Calculated properties

- OH-terminated amorphous Al2O3 (7.2 OH nm⁻²), reaction MoF6 → MoF5* + F* at a full inhibitor layer of butylphosphonic acid (bound by BuPO3H2 + OH* → PC4H10O3* + H2O; 5.4 per nm²), in-plane cell area 1.11 nm², pressure of the gas 10 Pa: transition-state theory on HSE06-D3(BJ)//r²SCAN+rVV10 (remark: not checked against measurements; from a constrained structure, not a true saddle; one patch of a glass that a learned potential made; the final products' energy is unknown; the reference layer relaxed to a lower form; the slab has a lower form; with estimated vibrations) common logarithm of the net per-site reaction rate in s⁻¹ at 250 °C, competition from other reactions ignored -56.4, common logarithm of the net per-site reaction rate in s⁻¹ at 400 °C, competition from other reactions ignored -44.1, common logarithm of the net per-site reaction rate in s⁻¹ at 550 °C, competition from other reactions ignored -36.3
- pristine Mo(110), reaction C6H6N* + H2O → aniline + OH* at a full inhibitor layer of aniline (bound by aniline → C6H6N* + ½ H2; 2.6 per nm²), in-plane cell area 1.54 nm², pressure of the gas 10 Pa: transition-state theory on optB88-vdW//r²SCAN+rVV10 (remark: r2SCAN+rVV10 missed its lab check on layers' densities and losses; the loss may only thin the layer) common logarithm of the net per-site reaction rate in s⁻¹ at 150 °C, competition from other reactions ignored -12.9, common logarithm of the net per-site reaction rate in s⁻¹ at 250 °C, competition from other reactions ignored -10.2, common logarithm of the net per-site reaction rate in s⁻¹ at 350 °C, competition from other reactions ignored -8.5, common logarithm of the net per-site reaction rate in s⁻¹ at 450 °C, competition from other reactions ignored -7.2
- bare W(110), reaction HfCpCl3 → Hf(C5H5)Cl2* + Cl* (HfCpCl3 = trichloro(cyclopentadienyl)hafnium) at a full inhibitor layer of butanethiol (bound by BuSH → C4H9* + S* + ½ H2; 2.7 per nm²), less one molecule per cell,, 1.48 nm² cell, gas at 10 Pa: transition-state theory on r²SCAN+rVV10 (remark: not checked against measurements; the product can fall back, so it assumes a further step that takes 1 s; with estimated vibrations) common logarithm of the net per-site reaction rate in s⁻¹ at 150 °C, competition from other reactions ignored 0.7, common logarithm of the net per-site reaction rate in s⁻¹ at 250 °C, competition from other reactions ignored 0.6, common logarithm of the net per-site reaction rate in s⁻¹ at 350 °C, competition from other reactions ignored 0.0
- hydroxylated m-ZrO2(-111), bridging OH coverage 4.5 nm⁻², reaction O-H* + Ru(EtCp)2 → O-Ru(EtCp)* + EtCpH (Ru(EtCp)2 = bis(ethylcyclopentadienyl)ruthenium) at a full inhibitor layer of aniline (bound by aniline + OH* → C6H6N* + H2O; 2.3 per nm²), in-plane cell area 1.33 nm², pressure of the gas 10 Pa: transition-state theory on rev-vdW-DF2//r²SCAN+rVV10 (remark: not checked against measurements; from a constrained structure, not a true saddle; with estimated vibrations) common logarithm of the net per-site reaction rate in s⁻¹ at 150 °C, competition from other reactions ignored -15.1, common logarithm of the net per-site reaction rate in s⁻¹ at 250 °C, competition from other reactions ignored -12.6, common logarithm of the net per-site reaction rate in s⁻¹ at 350 °C, competition from other reactions ignored -10.8
- OH-terminated amorphous SiO2 (4.1 OH nm⁻²), reaction CoCp(CO)2 → Co(C5H5)(CO)* + CO (CoCp(CO)2 = dicarbonyl(cyclopentadienyl)cobalt), in-plane cell area 1.45 nm², pressure of the gas 10 Pa: transition-state theory on optB88-vdW//r²SCAN+rVV10 (remark: r2SCAN+rVV10 missed its lab check on sticking probabilities; one patch of a glass that a learned potential made; the slab has a lower form; with estimated vibrations) common logarithm of the net per-site reaction rate in s⁻¹ at 150 °C, competition from other reactions ignored -14.5, common logarithm of the net per-site reaction rate in s⁻¹ at 250 °C, competition from other reactions ignored -11.7, common logarithm of the net per-site reaction rate in s⁻¹ at 350 °C, competition from other reactions ignored -9.9, common logarithm of the net per-site reaction rate in s⁻¹ at 450 °C, competition from other reactions ignored -8.5
- β-Si3N4(0001) surface with OH and NH densities of 6.0 and 6.0 nm⁻², respectively, reaction N-H* + Ru(dmpd)2 → N-Ru(dmpd)* + Hdmpd (Ru(dmpd)2 = bis(2,4-dimethylpentadienyl)ruthenium), in-plane cell area 1.50 nm², pressure of the gas 10 Pa: transition-state theory on rev-vdW-DF2//r²SCAN+rVV10 (remark: this method missed its lab check on sticking probabilities; a higher saddle may lie on the way; the slab has a lower form; with estimated vibrations) common logarithm of the net per-site reaction rate in s⁻¹ at 150 °C, competition from other reactions ignored -20.2, common logarithm of the net per-site reaction rate in s⁻¹ at 250 °C, competition from other reactions ignored -16.5, common logarithm of the net per-site reaction rate in s⁻¹ at 350 °C, competition from other reactions ignored -14.0, common logarithm of the net per-site reaction rate in s⁻¹ at 450 °C, competition from other reactions ignored -12.2
- bare Ru(0001), reaction Ru(chd)(CO)3 → C9H7O3Ru* + H* (by C-H scission; Ru(chd)(CO)3 = tricarbonyl(1,3-cyclohexadiene)ruthenium) at a full inhibitor layer of butanal (bound by butanal → C4H7O* + ½ H2; 3.8 per nm²), 1.57 nm² cell, gas at 10 Pa: transition-state theory on optB88-vdW//r²SCAN+rVV10 (remark: not checked against measurements; a product has no bond to the surface, and might desorb; assumes that the H is carried off; the inhibitors move aside, over an unknown barrier; with estimated vibrations) common logarithm of the net per-site reaction rate in s⁻¹ at 150 °C, competition from other reactions ignored -7.4, common logarithm of the net per-site reaction rate in s⁻¹ at 250 °C, competition from other reactions ignored -6.8, common logarithm of the net per-site reaction rate in s⁻¹ at 350 °C, competition from other reactions ignored -6.3
- pristine Cu(111), reaction Hf(OtBu)4 → Hf(OtBu)3* + OtBu* (Hf(OtBu)4 = tetrakis(tert-butoxo)hafnium) at a full inhibitor layer of pyridine (bound by pyridine → C5H4N* + ½ H2; 4.7 per nm²), in-plane cell area 1.48 nm², pressure of the gas 10 Pa: transition-state theory on rev-vdW-DF2//r²SCAN+rVV10 (remark: not checked against measurements; a surface atom is drawn up, over an unknown barrier; from a constrained structure, not a true saddle; the final products' energy is unknown; with estimated vibrations) common logarithm of the net per-site reaction rate in s⁻¹ at 150 °C, competition from other reactions ignored -44.3, common logarithm of the net per-site reaction rate in s⁻¹ at 250 °C, competition from other reactions ignored -36.7, common logarithm of the net per-site reaction rate in s⁻¹ at 350 °C, competition from other reactions ignored -31.5
- OH-terminated amorphous HfO2 (6.7 OH nm⁻²), reaction Hf(OtBu)4 → Hf(OtBu)3* + OtBu* (Hf(OtBu)4 = tetrakis(tert-butoxo)hafnium), in-plane cell area 2.39 nm², pressure of the gas 10 Pa: transition-state theory on rev-vdW-DF2//r²SCAN+rVV10 (remark: this method missed its lab check on sticking probabilities; a higher saddle may lie on the way; an approximate top, which may be no true saddle; one patch of a glass that a learned potential made; the product can fall back, so it assumes a further step that takes 1 s; with estimated vibrations) common logarithm of the net per-site reaction rate in s⁻¹ at 150 °C, competition from other reactions ignored -6.6, common logarithm of the net per-site reaction rate in s⁻¹ at 250 °C, competition from other reactions ignored -9.4, common logarithm of the net per-site reaction rate in s⁻¹ at 350 °C, competition from other reactions ignored -11.3, common logarithm of the net per-site reaction rate in s⁻¹ at 450 °C, competition from other reactions ignored -12.7
- a-Si2N2O with mixed termination (1.7 NH2 + 3.4 OH + 3.4 NH per nm²), reaction O-H* + Ru(tmm)(CO)3 → O-Ru(CO)3(tmm·H)* (Ru(tmm)(CO)3 = tricarbonyl(trimethylenemethane)ruthenium) at a full inhibitor layer of (dimethylamino)trimethylsilane (bound by SiMe3(NMe2) + H* → SiC3H9* + C2H7N; 2.5 per nm²), less one molecule per cell,, in-plane cell area 1.18 nm², pressure of the gas 10 Pa: transition-state theory on rev-vdW-DF2//r²SCAN+rVV10 (remark: not checked against measurements; its edge-sharing tetrahedra may be unusually reactive; one patch of a glass that a learned potential made; the product can fall back, so it assumes a further step that takes 1 s; the slab has a lower form; with estimated vibrations) common logarithm of the net per-site reaction rate in s⁻¹ at 150 °C, competition from other reactions ignored -24.4, common logarithm of the net per-site reaction rate in s⁻¹ at 250 °C, competition from other reactions ignored -22.4, common logarithm of the net per-site reaction rate in s⁻¹ at 350 °C, competition from other reactions ignored -21.0
- OH-terminated amorphous TiO2 (4.1 OH nm⁻²), reaction O-H* + Hf(OiPr)4 → O-Hf(OiPr)3* + iPrOH (Hf(OiPr)4 = tetraisopropoxohafnium), in-plane cell area 1.46 nm², pressure of the gas 10 Pa: transition-state theory on rev-vdW-DF2//r²SCAN+rVV10 (remark: this method missed its lab check on sticking probabilities; includes a surface proton's move; no saddle was found; one patch of a glass that a learned potential made; the path is probably at a poor site) common logarithm of the net per-site reaction rate in s⁻¹ at 150 °C, competition from other reactions ignored 3.7, common logarithm of the net per-site reaction rate in s⁻¹ at 250 °C, competition from other reactions ignored 4.1, common logarithm of the net per-site reaction rate in s⁻¹ at 350 °C, competition from other reactions ignored 4.0, common logarithm of the net per-site reaction rate in s⁻¹ at 450 °C, competition from other reactions ignored 4.0
- OH-covered Cu2O(100) (5.6 bridging OH per nm²), a model for native Cu oxide, reaction O-H* + Ru(tmm)(CO)3 → O-Ru(CO)3(tmm·H)* (Ru(tmm)(CO)3 = tricarbonyl(trimethylenemethane)ruthenium) at a full inhibitor layer of acetylacetone (enol) (bound by Hacac + OH* → C5H7O2* + H2O; 2.8 per nm²), less one molecule per cell,, in-plane cell area 1.43 nm², pressure of the gas 10 Pa: transition-state theory on r²SCAN+rVV10 (remark: not checked against measurements; the product can fall back, so it assumes a further step that takes 1 s; with estimated vibrations) common logarithm of the net per-site reaction rate in s⁻¹ at 150 °C, competition from other reactions ignored -11.5, common logarithm of the net per-site reaction rate in s⁻¹ at 250 °C, competition from other reactions ignored -12.0, common logarithm of the net per-site reaction rate in s⁻¹ at 350 °C, competition from other reactions ignored -12.3
- clean TiN(100), reaction MoCp2H2 → MoH2(C5H5)* + C5H5* (MoCp2H2 = bis(cyclopentadienyl)dihydridomolybdenum) at a full inhibitor layer of acetylacetone (enol) (bound by Hacac → C5H7O2* + ½ H2; 3.4 per nm²), in-plane cell area 1.78 nm², pressure of the gas 10 Pa: transition-state theory on optB88-vdW//r²SCAN+rVV10 (remark: not checked against measurements; a structure isn't fully relaxed; from a constrained structure, not a true saddle; the final products' energy is unknown; with estimated vibrations) common logarithm of the net per-site reaction rate in s⁻¹ at 150 °C, competition from other reactions ignored -56.1, common logarithm of the net per-site reaction rate in s⁻¹ at 250 °C, competition from other reactions ignored -45.5, common logarithm of the net per-site reaction rate in s⁻¹ at 350 °C, competition from other reactions ignored -38.3
- amorphous WO3 with 4.1 OH/nm² (model of the native oxide on W), reaction O-H* + Hf(NMe2)4 → O-Hf(NMe2)3* + HNMe2 (Hf(NMe2)4 = tetrakis(dimethylamido)hafnium) at a full inhibitor layer of (dimethylamino)trimethylsilane (bound by SiMe3(NMe2) + H* → SiC3H9* + C2H7N; 2.7 per nm²), in-plane cell area 1.46 nm², pressure of the gas 10 Pa: transition-state theory on optB88-vdW//r²SCAN+rVV10 (remark: not checked against measurements; a surface atom is drawn up, over an unknown barrier; from a constrained structure, not a true saddle; one patch of a glass that a learned potential made; the true top may be higher; with estimated vibrations) common logarithm of the net per-site reaction rate in s⁻¹ at 150 °C, competition from other reactions ignored -33.9, common logarithm of the net per-site reaction rate in s⁻¹ at 250 °C, competition from other reactions ignored -28.4, common logarithm of the net per-site reaction rate in s⁻¹ at 350 °C, competition from other reactions ignored -24.7
- OH-terminated amorphous Ta2O5 (4.7 OH nm⁻²), reaction [C6H5N]H* + MoO2Cl2 → [C6H5N]MoOCl2(OH)* at a full inhibitor layer of aniline (bound by aniline + OH* → C6H6N* + H2O; 3.9 per nm²), in-plane cell area 1.27 nm², pressure of the gas 10 Pa: transition-state theory on optB88-vdW//r²SCAN+rVV10 (remark: not checked against measurements; one patch of a glass that a learned potential made; the product can fall back, so it assumes a further step that takes 1 s; the slab has a lower form; with estimated vibrations) common logarithm of the net per-site reaction rate in s⁻¹ at 250 °C, competition from other reactions ignored -17.4, common logarithm of the net per-site reaction rate in s⁻¹ at 400 °C, competition from other reactions ignored -16.8, common logarithm of the net per-site reaction rate in s⁻¹ at 550 °C, competition from other reactions ignored -16.5
- bare C54-phase TiSi2(001), reaction Hf(NMe2)4 → C8H23HfN4* + H* (by C-H scission; Hf(NMe2)4 = tetrakis(dimethylamido)hafnium) at a full inhibitor layer of 3-hexyne (bound by hexyne → C6H9* + H*; 2.6 per nm²), less one molecule per cell,, in-plane cell area 1.57 nm², pressure of the gas 10 Pa: transition-state theory on optB88-vdW//r²SCAN+rVV10 (remark: not checked against measurements; assumes that the H is carried off; from a constrained structure, not a true saddle; the slab has a lower form; with estimated vibrations) common logarithm of the net per-site reaction rate in s⁻¹ at 150 °C, competition from other reactions ignored -0.9, common logarithm of the net per-site reaction rate in s⁻¹ at 250 °C, competition from other reactions ignored -0.7, common logarithm of the net per-site reaction rate in s⁻¹ at 350 °C, competition from other reactions ignored -1.8